Computed values

CaCrF6 (#148); r2SCAN+U; nearest-neighbour Cr–F distance: 1.83 Å; nearest-neighbour Ca–F distance: 2.26 Å
MgZn4 (#63); r2SCAN meta-GGA; dNN(Zn–Zn): 2.51 Å; nearest-neighbour Mg–Zn distance: 2.82 Å
SrZr(AsO4)2 (P-3m1); r2SCAN meta-GGA; nearest-neighbour As–O distance: 1.65 Å; nearest-neighbour Zr–O distance: 2.07 Å; nearest-neighbour Sr–O distance: 2.70 Å
Y3FeGa3Sn2 (#189); r2SCAN meta-GGA; nearest-neighbour Fe–Ga distance: 2.65 Å; nearest-neighbour Y–Fe distance: 2.79 Å; nearest-neighbour Ga–Sn distance: 2.94 Å